B2 MnPd [Pm-3m], +2% biaxial strain in the (110) plane, other dimensions held
functional: DFT (r2SCAN)
remark: not the ground state
magnetic moment per atom: 2.31 μ_B/atom

MgCd2BeS4 [Pm]
functional: DFT (r2SCAN)
E_f: -1.06 eV atom⁻¹

L12 Pd3V, +2.25% uniaxial strain along [111]
functional: HISS
remark: not the ground state; doubtful
energy difference ΔE with respect to the unstrained lattice: 13.14 meV atom⁻¹
uniaxial normal stress (compression negative): 3.157 GPa

triclinic Al2AgCuSe2Te2 [P1]
functional: DFT (LDA)
average volume per atom: 24.6 Å3/atom

monoclinic InScS3 [P2_1/m], +0.75% uniaxial strain along [010]
functional: r2SCAN+D3(BJ)
energy difference ΔE with respect to the unstrained lattice: 0.322 meV atom⁻¹
uniaxial normal stress (compression negative): 0.598 GPa

orthorhombic MoTa7 [Cmmm], -1.6% biaxial strain in the (010) plane
functional: PET-OMat-S (machine-learned potential)
average volume per atom: 17.7 Å3/atom

tetragonal ordered ZnSe0.25S0.5Te0.25 [I-4], -1% biaxial strain in the (100) plane
functional: DFT (r2SCAN)
unit-cell edge length c: 11.14 Å
density ρ: 4.978 g/cm3
mean NN distance: 2.388 Å
shortest bond length from S to its first coordination sphere: 2.339 Å
maximum first-shell S–neighbour separation r_max: 2.357 Å
strain component in the direction normal to (100): 1.142 %

tetragonal ordered MgS0.25Se0.5Te0.25 [P-4m2]
functional: DFT (PBEsol)
remark: without LO-TO splitting
ω_max(Γ): 334 cm^-1

monoclinic GeSi5 [P2/m]
functional: mBJ
computed bandgap: 1.15 eV

trigonal ordered In0.75Al0.25As [P3m1], +1.5% biaxial strain in the (0001) plane, other dimensions held
functional: hybrid DFT (HSE06)
computed bandgap: 0.68 eV

trigonal ordered Sn0.5Ge0.5 [P-3m1], +1.6% biaxial strain in the (0001) plane
functional: DFT (PBEsol)
near-Fermi-level density of states (DOS, window half-width ≈ 0.2 eV): 0.237 states/eV per atom
mean magnitude of the group velocity on the Fermi surface: 3.989 10⁵ m/s
energy difference ΔE with respect to the unstrained lattice: 4.134 meV atom⁻¹
average in-plane stress (tensile positive): 1.392 GPa

1T-titanium disulfide, +3.6% shear strain between [1-100] and [11-20]
functional: DFT (LDA)
remark: without LO-TO splitting
ω_max(Γ): 385 cm^-1

CdAlF6 [R-3]
functional: vdW-DF2
computed bandgap: 0.00 eV

K2NiF4-type dicalcium silicate, +1% biaxial strain in the (100) plane
functional: DFT (r2SCAN)
static relative permittivity: 15.6

orthorhombic TaV2MoC4 [Pmm2]
functional: PET-OMAD-S (machine-learned potential)
average volume per atom: 9.7 Å3/atom

tetragonal Si2CGe [I-42d], -0.75% biaxial strain in the (001) plane
functional: DFT (LDA)
average volume per atom: 14.5 Å3/atom

SrCaLa2Rh [P4/mmm]
functional: MACE-MPA-0 (machine-learned potential)
compression modulus: 34 GPa

SrLa2Se4 [Fd-3m]
functional: hybrid DFT (HSE06)
computed bandgap: 3.13 eV

tetragonal NiPdGe [P4/nmm]
functional: DFT (PBEsol)
near-Fermi-level density of states (DOS, window half-width ≈ 0.2 eV): 0.159 states/eV per atom

Zr4In2CO [P-3m1]
functional: DFT (r2SCAN)
average volume per atom: 17.9 Å3/atom

tetragonal Ga5FeLa [P4/mmm]
functional: DFT (LDA)
remark: not the ground state; doubtful
E_f: -0.41 eV atom⁻¹

ZnSe [P6222]
functional: HSE06+D3
Γ-point frequency of the computational cell's topmost phonon branch: 236.1 cm^-1

tetragonal Ru4NbY3 [P4/mmm]
functional: DFT (r2SCAN)
computed bandgap: 0.00 eV

monoclinic ordered Cs0.2Rb0.2Li0.6I [Cm]
functional: hybrid DFT (HSE06)
remark: doubtful: it includes the strain energy of another functional's geometry
formation energy referenced to the C2/m phases of Cs2Li3I5 and Rb2Li3I5: 1.490 meV atom⁻¹